Computed values

compound  system  theory  remark  optical m* for n-type carriers [m_e]  unscreened plasma frequency [eV]
F-43m AlP containing 7.6×10²⁰ cm⁻³ of Te_P defects (3.12% of P sites)  regularly spaced neutral dopants, constrained to the pristine r2SCAN cell, no SO coupling  HSE06 on r2SCAN geometries  this method missed its lab check  0.393  1.63
Zn<sub>2</sub>SnO<sub>4</sub> (P<sub>4122</sub>) with Ti replacing 6.25% of the Zn atoms, i.e. 1.5×10²¹ Ti atoms per cm³  neutral dopants periodically arranged on sites of symmetry 2 with 6-fold oxygen coordination, undoped lattice constants from r2SCAN, SOC omitted  r2SCAN meta-GGA  the same calculation in HSE06 missed its lab check  0.501  2.06
BAs (F-43m) with a substitutional silicon concentration of 2.3×10²¹ cm⁻³ (6.25% of the boron sublattice)  regularly spaced neutral dopants, constrained to the pristine r2SCAN cell, no SO coupling  TASK on r2SCAN geometries  the same calculation in HSE06 missed its lab check  0.390  2.84
rutile GeO<sub>2</sub> (P42/mnm) doped with Sb on 4.17% of the Ge sites (1.5×10²¹ cm⁻³)  regularly spaced neutral dopants, constrained to the pristine r2SCAN cell, no SO coupling  LAK on r2SCAN geometries  the same calculation in HSE06 missed its lab check  0.480  2.07
In-site-doped In<sub>2</sub>O<sub>3</sub> (Ia-3) with [Sb]/([Sb] + [In]) = 1.56% (4.8×10²⁰ cm⁻³)  dopants: neutral and periodic, site neighbors: 6 O, lattice: undoped r2SCAN, SOC: off  LAK on r2SCAN geometries  the same calculation in HSE06 missed its lab check  0.384  1.85